Calculated properties

According to revTPSS, Al2Zr2TeSe (space group P4mm) (+2% biaxial strain in the (110) plane, other dimensions held) has a density of states N(E) averaged over approximately EF ± 0.2 eV of 0.706 states/eV per atom, an energy difference ΔE with respect to the unstrained lattice of 9.736 meV per atom and a mean biaxial stress (tension positive) of 3.370 GPa.

At the HSE06 hybrid DFT level, SrAu4Sn (space group F-43m) shows a theoretical band gap of 0.00 eV.

According to r2SCANh, Sr4CrFeO6 (space group C2/m) (under uniaxial strain of +1.6% in the [001] direction) has a theoretical band gap of 1.48 eV.

According to DFT (PBEsol), TiCoPtAl (space group F-43m) has a reflectance R at λ = 589 nm of 48.93 %, a refractive index at a wavelength of 589 nm of 3.989, a 589 nm extinction coefficient of 2.520, a refractive index at a wavelength of 193 nm of 1.943 and a 193 nm extinction coefficient of 2.210.

At the AM05 level, CsCdCoH6 (space group P312) (at 3 GPa) shows a cell volume per atom of 12.5 Å³/atom.

At the GFN1-xTB (tight binding) level, MoW3Se7Te (space group P3m1) shows an arithmetic mean of the Voigt and Reuss shear moduli of 43.02 GPa, a Hill Young's modulus EH of 103.3 GPa, an elastic tensor component C11 of 176.5 GPa, an elastic tensor component C12 of 15.62 GPa and an elastic tensor component C13 of 15.02 GPa.

At the WC level, TaNbNi (space group P4/nmm) shows a density of states N(E) averaged over approximately EF ± 0.2 eV of 0.880 states/eV per atom.

At the PET-MAD-S 1.6 (machine-learned potential) level, LaAgAsF (space group P4/nmm) shows an elastic tensor component C44 of 44.17 GPa, a Hill-averaged Poisson ratio of 0.300, an isotropic aggregate VP of 4.215 km s⁻¹, a vt (polycrystal) of 2.252 km s⁻¹ and a Debye temperature ΘD from the average sound velocity of 279.6 K.

According to r2SCAN+rVV10, Zr4SiC5 (space group R3m) has a volumetric mass density of 4.971 g/cc, an average distance from each atom to its closest neighbor of 2.036 Å, a cell parameter a of 3.421 Å, a c lattice constant of 44.79 Å and a Zr-site bond distance averaged over the first neighbor shell of 2.195 Å.

At the r2SCAN+rVV10 level, Cs2H2Te (space group C2/c) (remark: doubtful) shows a directional harmonic mean hole mass ⟨1/mh*⟩⁻¹ of 2.401 mₑ.

According to r2SCAN meta-GGA, Pb3Si13 (space group R3m) has a cell volume per atom of 23.2 Å³/atom.

According to DFT (PBEsol), Fe2V2O7 (space group C2/c) (remark: doubtful: it includes the strain energy of another functional's geometry) has a formation energy per atom of -2.00 eV atom⁻¹.